Simulation summary

We ran r2SCAN with a full core hole on an O atom (neighbours In at 2.08 Å (which has 6 O), In at 2.13 Å (6 O), In at 2.27 Å (5 O), In at 2.29 Å (6 O)) in amorphous In2O3 (a-In2O3) (defect-free, quenched sample 4, 1 eV broadening, energy scale calibrated to ZnO's measured peak) (remark: not checked against measurements; a learned potential made the glass) and found that its X-ray absorption cross-section σ at O K-edge peak 1 of 2 is 1.27 Mb and its O K-edge absorption cross section at the 2nd of 2 peaks is 0.92 Mb. When the band of the Si-O stretch of O bonded to Si and two Zn (one mode per cell) at the reacting site after the step O-H* + SiMe3(NMe2) → O-SiMe3* + HNMe2 on hydroxylated w-ZnO(0001) with a bridging OH density of 5.6 nm⁻² (1.1 nm² cell) is calculated with rev-vdW-DF2 (remark: not checked against measurements; the slab has an unscreened polarization field; the product may have lower forms), the surface-normal component of the infrared intensity per cell is 160 km/mol. We ran CCSD(T)//ωB97X-D3(BJ) on the gas-phase ion-pair formation e⁻ + AlH3(py) → AlH2(py)⁺ + H⁻ + e⁻ (py: pyridine) (remark: not checked against measurements) and found that its reaction threshold energy from thermochemistry at 0 K is 7.93 eV. When Mo(C6H6)2 adsorbed on amorphous WO3 with 4.1 × 10¹⁴ OH/cm² (model of W native oxide) (1.46 nm² cell) is calculated with HSE06-D3(BJ)//r2SCAN+rVV10 (remark: not checked against measurements; a structure isn't fully relaxed; an electron probably moves on adsorption; its electronic state is in doubt; may be too low, as electrons probably enter the slab's coarsely sampled conduction band; one patch of a glass that a learned potential made; the adsorbed molecule is an ion), the molecular adsorption energy (negative if bound) is -1.41 eV. When an O atom (neighbours Ga at 1.84 Å (which has 3 O), Zn at 1.96 Å (4 O), In at 2.23 Å (6 O); 3.27 Å from the defect) at an O vacancy (charge +1; the missing O was bonded to 2 In and 1 Ga; nearest metals Ga at 1.9 Å, In at 2.2 Å, In at 2.3 Å, Zn at 2.9 Å and In at 3.7 Å) in amorphous multicomponent oxide with In, Ga and Zn cations in a mole ratio of 1:2:1 is calculated with LAK on r2SCAN geometries (remark: not checked against measurements; a learned potential made the glass; this form is never the stable one in HSE06), the ¹⁷O isotropic hfcc is -34.6 MHz, the smallest-magnitude principal value of the ¹⁷O hyperfine tensor is -26.1 MHz, the ¹⁷O HFC tensor principal value of intermediate magnitude is -26.4 MHz and the ¹⁷O hyperfine coupling Azz (largest-magnitude principal value) is -51.2 MHz. We ran rev-vdW-DF2//r2SCAN+rVV10 on the reaction O-AlMe2* + NH2 → O-AlMe(CH2)* + NH3 (hydrogen abstraction by a radical; following O-H* + AlMe3 → O-AlMe2* + CH4; the grafted Al is bonded to one O and one OH of the surface) on low-cristobalite SiO2(101) carrying 4.9 single (Q³) SiOH groups per 100 Å² (1.63 nm² cell) (remark: not checked against measurements; depends by tenths of an eV on whether the radical is hydrogen-bonded; depends on whether the radical takes a hydrogen bond) and found that its activation energy from the adsorbed state is 0.09 eV, its TS energy relative to isolated reactants is -0.35 eV, its reverse energy barrier from the product state before desorption is 0.46 eV and its overall Ea (max. rise from any state to a later state, incl. desorption) is 0.32 eV. We ran ωB97M-V//ωB97X-D3(BJ) on the gas-phase dissociative ionization e⁻ + AlCpH → AlCp⁺ + H + 2 e⁻ (remark: not checked against measurements) and found that its reaction threshold energy from thermochemistry at 0 K is 8.73 eV. When the reaction Ru(CH3C(O)CHC(CH2)O)(acac)* → Ru(acac)* + CH3C(O)CHC(CH2)O* on Ru(10-11) (acac: acetylacetonate) is calculated with harmonic transition-state theory on rev-vdW-DF2 (remark: this method missed its lab check on barriers; close to its periodic image, so may depend on the cell's size), the lg(k_rev/s⁻¹) at 300 °C, site-normalised, unit coverages is -2.7.